First-principles data

crystal  system  method  remark  mean bond length in cation layer 1 (counted from the face with the higher vacuum level) [Å]  mean bond length in cation layer 2 (counted from the face with the higher vacuum level) [Å]  mean bond length in cation layer 3 (counted from the face with the higher vacuum level) [Å]  mean bond length in cation layer 4 (counted from the face with the higher vacuum level) [Å]  mean bond length in cation layer 5 (counted from the face with the higher vacuum level) [Å]  mean bond length in cation layer 6 (counted from the face with the higher vacuum level) [Å]
isolated slab with 6 metal-atom layers built from bulk P42/nmc ZrO2 in the (110) orientation  (a, b, c) = (3.6, 3.6, 5.2) Å for indexing, 2:1 Cl-for-O exchange on both faces, 1 O replaced per face per 26 Å² cell  r²SCAN+rVV10  not checked against measurements; it may have no barrier to the lower form; only metastable  2.217  2.150  2.155  2.155  2.139  2.221